{"formula": "Al3ScN4", "sg": "Pm", "case": "+1% biaxial strain in the (100) plane", "xc": "PBEsol on HSE06 bands + spin-orbit coupling", "electron mobility (directional average, 300 K) [cm² V⁻¹ s⁻¹]": 418.2, "electron mobility (strain-plane average, 300 K) [cm² V⁻¹ s⁻¹]": 517.2, "300 K electron mobility, perpendicular to the plane of strain [cm² V⁻¹ s⁻¹]": 220.1}
{"formula": "2H-SnS2", "sg": "P-3m1", "xc": "PBEsol on HSE06 bands + spin-orbit coupling", "electron mobility (directional average, 300 K) [cm² V⁻¹ s⁻¹]": 53.75, "electron mobility in the ab plane at 300 K [cm² V⁻¹ s⁻¹]": 63.47, "electron mobility along the c axis at 300 K [cm² V⁻¹ s⁻¹]": 34.31, "experiment": "electron mobility = 50 cm²/(V s) (single crystal), electron mobility = 46 cm²/(V s) (single crystal, 298 K, n-type, vapor transport, annealed 500 C in sulfur)"}
{"formula": "InAl3N4", "sg": "Amm2", "xc": "PBEsol on HSE06 bands + spin-orbit coupling", "electron mobility (directional average, 300 K) [cm² V⁻¹ s⁻¹]": 1056, "isotropically averaged hole mobility (T = 300 K) [cm² V⁻¹ s⁻¹]": 77.77}
{"formula": "Li4BaSb2", "sg": "R-3m", "xc": "PBEsol on HSE06 bands + spin-orbit coupling", "electron mobility (directional average, 300 K) [cm² V⁻¹ s⁻¹]": 75.18, "electron mobility in the ab plane at 300 K [cm² V⁻¹ s⁻¹]": 69.63, "electron mobility along the c axis at 300 K [cm² V⁻¹ s⁻¹]": 86.29, "isotropically averaged hole mobility (T = 300 K) [cm² V⁻¹ s⁻¹]": 109.5, "hole drift mobility μp (⊥ c, T = 300 K) [cm² V⁻¹ s⁻¹]": 137.8, "c-axis hole mobility at 300 K [cm² V⁻¹ s⁻¹]": 52.97}